Computed values

Formula; Symmetry; Case; Method; Remark; Result
Fe₂RhAu intermetallic; -; (100)-oriented film, ~8 Å thick ({110} of the parent tetragonal lattice); vdW-DF-C09; -; "density of states within about 0.2 eV of the Fermi level 1.030 states/eV per atom; spin polarisation near the Fermi level -55.36 %; largest spin moment on one atom 3.075 μB"
orthorhombic ordered Sc₀.₆₂₅In₀.₃₇₅N; Fmm2, orthorhombic; neutral point defect V_Sc (site 4 of 4), 32 atoms per supercell; OFR2; doubtful: the moment doesn't fit the electron count, so bands are partly filled on this k-mesh; "theoretical widest gap near the Fermi level 1.688 eV; theoretical gap between filled and empty levels 0.000 eV"
rhombohedral ordered Cs₀.₈K₀.₂H (11-20); R-3m, rhombohedral; film thickness 6.5 Å; GAM; doubtful: it includes the strain energy of another functional's geometry; surface energy 0.23 J/m²
HfGaS; P4/nmm; neutral S vacancy, 48-atom cell; r²SCAN; -; "mean outward shift of the defect site's first shell of neighbours 0.033 Å; largest shift of a host atom 0.064 Å"
rhombohedral SnGe₃Si₁₀; R3m, rhombohedral; neutral point defect Sn_Si (site 9 of 10), 42 atoms per supercell, pure elements as reference; HSE06; doubtful: it includes the strain energy of another functional's geometry; formation energy 0.34 eV
monoclinic ordered Cd₀.₂₅Hg₀.₂₅Zn₀.₅Se₀.₈₇₅S₀.₁₂₅; Pm, monoclinic; -; PBEsol; -; formation energy -0.51 eV per atom
tetragonal vanadium niobium oxide (VNbO₄); P-42₁m, tetragonal; -; r²SCAN; -; net magnetic moment 0.33 μB per atom
Sr2Zn3; Cmce; (110) surface, 5.0 Å film; PBEsol; -; surface energy 0.62 J/m²
rhombohedral lanthanum scandium selenide (LaScSe₂); R-3m, rhombohedral; (11-20) slab, film thickness 7.9 Å; PET-MAD-S 1.6 (machine-learned potential); -; surface energy 0.99 J/m²
monoclinic ordered Ga₀.₅Al₀.₅Cl₂ (001); P2₁/c, monoclinic; film thickness 4.7 Å; PBEsol; -; ionization potential 6.97 eV
orthorhombic MgCu₂SiSe₄; Pmn2₁, orthorhombic; point defect Cl_Se (site 1 of 3), 1 in every 16 substituted; r²SCAN+rVV10; -; "theoretical widest gap near the Fermi level 0.670 eV; theoretical gap between filled and empty levels 0.670 eV"
monoclinic K₄Ag₃AuZr₂S₈; C2, monoclinic; -; r²SCAN; doubtful: it includes the strain energy of another functional's geometry; formation energy -1.16 eV per atom
monoclinic barium hafnium oxide (Ba₂Hf₃O₈); C2/m, monoclinic; -; HSE06; -; theoretical smallest direct gap 5.828 eV
triclinic copper zinc indium sulfide (CuZn₃InS₅); P1, triclinic; point defect Si_In (site 1 of 2), 1 in every 4 substituted; PET-OMat-S (machine-learned potential); -; substitution energy 1.00 eV
AgCoCl3; Cmc21; -; HSE06+D3; not the ground state; largest spin moment on one atom 2.661 μB
rhombohedral calcium copper selenide (CaCu₃Se₃); R-3, rhombohedral; point defect Pb_Ca, 1 in every 4 substituted; LDA; -; density of states within about 0.4 eV of the Fermi level 0.577 states/eV per atom